First-principles data

- alpha-quartz O₂Si, defect pair of a Mg-for-Si substitution and H in an interstitial position, charge 0, spin 1/2, about C1 symmetry, nucleus: O with 1 Si at 1.61 Å and 1 Mg at 1.89 Å, with the most spin: DD-PBE0 on HSE06 geometries isotropic ¹⁷O hyperfine coupling a -43.1 MHz, axial ¹⁷O hyperfine coupling b (A∥ = a + 2b) -82.5 MHz, quadrupole coupling eQVzz/h of ¹⁷O -8.55 MHz, net spin on the atom (in its Voronoi cell) 0.518 electrons
- H interstitial in amorphous In-Ga-Zn-O (In:Ga:Zn = 3:1:1), charge +1, as a hydroxyl whose O is bonded to Ga at 2.15 Å, In at 2.16 Å, with the next O 2.45 Å from H: r²SCAN (remark: a learned potential made the glass; this method's wavenumbers just missed their lab check) harmonic O-H stretch wavenumber 3714 cm-1, O-H bond length 0.967 Å, Bader charge of H 0.56 e
- (100) face of β-ZrF₄, reaction Zr* + 4 F* + 2 H2(g) → Zr vacancy + ZrH2F2(g) + 2 HF(g) at a top Zr atom (originally bonded to 6 F), 1.54 nm² cell: rev-vdW-DF2//r2SCAN+rVV10 (remark: r2SCAN+rVV10 missed its lab check on which materials etch) overall reaction energy per atom removed 7.11 eV
- amorphous HfO2 on amorphous In3GaZn2O8, Hf atom (bonded to 6 O at 2.02 to 2.25 Å; 0.1 Å into the amorphous In3GaZn2O8 from the interface) in a stack: r2SCAN ΔSCF on HSE06 geometries (remark: atoms' shifts narrowly missed their lab check; one small model of the interface; the frozen core made Hf's shifts 21% too large in test molecules; includes this model's interface dipole) core-level Hf 4f binding-energy shift (relative to the mean line inside the amorphous HfO2) 0.42 eV
- gas-phase dissociative ionization e⁻ + Pd(hfac) → Pd⁺ + hfac + 2 e⁻, hfac: hexafluoroacetylacetonato: r2SCAN-D4//ωB97X-D3(BJ) (remark: not checked against measurements) thermochemical threshold energy at 0 K 11.73 eV
- MoCl₃ adsorbate on Mo₃Si(110), Si-terminated: r2SCAN+rVV10//rev-vdW-DF2 (remark: the same calculation in rev-vdW-DF2 missed its lab check on binding energies) harmonic free energy of adsorption at 10 Pa (200 °C) -2.43 eV, harmonic free energy of adsorption at 10 Pa (300 °C) -2.14 eV, harmonic free energy of adsorption at 10 Pa (400 °C) -1.86 eV
- gaseous SbMe2F: PBE0-D3(BJ) dipole moment 2.71 D, HOMO energy -7.06 eV, calculated HOMO-LUMO gap 6.08 eV, zero-point energy 194.1 kJ/mol, standard entropy at 298 K 349 J/(mol K), harmonic wavenumber of the strongest infrared band 593 cm-1
- (100) HfF₄, ligand transfer F* + Ga(NMe2)3 → NMe2* + GaF(NMe2)2, which hands NMe2 to a top Hf atom (originally bonded to 6 F), 1.52 nm² cell: rev-vdW-DF2//r2SCAN+rVV10 (remark: r2SCAN+rVV10 missed its lab check on barriers; a higher saddle may lie on the way; a lower path may exist) activation barrier (from the adsorbed state) 0.77 eV, transition-state energy (relative to the separated reactants) -1.35 eV, reverse barrier (from the adsorbed products) 0.26 eV, overall barrier (largest rise from any state to a later one, desorption included) 2.12 eV
- pristine monoclinic ZrO₂(-111), C atom (in C2H6N; bonded to 3 H and N; one of 2 alike) of the adsorbed product of the step Hf(NMe2)4 → Hf(NMe2)3* + NMe2*, coverage 0.75 per nm²: HSE06 ΔSCF on r2SCAN+rVV10 geometries (remark: its lab check passed, but had no case like this; the product may have lower forms) core-level C 1s binding energy (from the vacuum level of the adsorbate-free surface, calibrated to one measured line) 289.77 eV
- the gas-phase dissociative ionization e⁻ + AlMe2(SiMe3) → AlMe(SiMe3) + CH3⁺ + 2 e⁻: PBE0-D3(BJ)//ωB97X-D3(BJ) (remark: not checked against measurements) thermochemical threshold energy at 0 K 13.25 eV
- gas-phase dissociative electron attachment e⁻ + Se(NMe2)(OH) → Se(OH)⁻ + NMe2: CCSD(T)//ωB97X-D3(BJ) (remark: not checked against measurements) thermochemical threshold energy at 0 K 0.54 eV
- free pair of neutral arsenic and cesium atoms, lowest electronic state found, head-on collision, by centre-of-mass energy: scalar-relativistic CCSD(T) (remark: not checked against measurements) distance of closest approach (at 1 eV) 2.342 Å, distance of closest approach (at 3 eV) 2.092 Å, distance of closest approach (at 10 eV) 1.800 Å, distance of closest approach (at 30 eV) 1.520 Å, distance of closest approach (at 100 eV) 1.201 Å, distance of closest approach (at 300 eV) 0.925 Å
- amorphous In-Ga-Zn oxide (In:Ga:Zn = 1:2:1), O atom (neighbours Zn at 1.93 Å (which has 4 O), Zn at 1.94 Å (4 O), Zn at 2.01 Å (4 O), Ga at 2.02 Å (5 O)), defect-free, quenched sample 4, 1 eV broadening, energy scale calibrated to ZnO's measured peak: r2SCAN with a full core hole (remark: such values missed their lab check; a learned potential made the glass) onset of the O K-edge absorption (where the cross-section reaches 0.25 Mb) 532.60 eV, centroid of the O K-edge absorption (over 528 to 548 eV) 538.83 eV, peak energy of the O K-edge absorption (1st of 3 peaks) 534.7 eV, peak energy of the O K-edge absorption (2nd of 3 peaks) 536.8 eV, peak energy of the O K-edge absorption (3rd of 3 peaks) 542.9 eV
- tetragonal (P42/nmc) ZrO2 with Ca on 6.25% of the cation sites and compensating vacancies on 3.12% of the O sites, clamped to the polar phase's (001) plane at -2% biaxial strain, in its own lowest orientation, one quasi-random Zr30Ca2O62 cell: r2SCAN+rVV10 (remark: not checked against measurements) shortest edge of the pseudocubic cell 4.989 Å, middle edge of the pseudocubic cell 5.116 Å, longest edge of the pseudocubic cell 5.198 Å
- O on N's site in a stack of amorphous ZrO2 between TiN(001) electrodes with 5.2 more O per nm², 4.3 Å inside the electrode from interface 1, at a site bonded to 6 Ti, 8.6×10¹³ per cm²: r²SCAN (remark: one site in one model) length of the O atom's shortest bond, to Ti 2.19 Å, Bader charge of the O atom -1.47 e
- HBr adsorbed on hydroxylated anatase TiO2(001), with 4.7 terminal OH per nm², coverage 0.78 per nm², reacted: split into Br (unbound) and H (on O), 1 Br-H bond opened: RPBE-D3//r2SCAN+rVV10 (remark: not checked against measurements; the real surface's reconstruction is left out; other products may be lower) reactive adsorption energy from the gas (negative if exothermic) -0.53 eV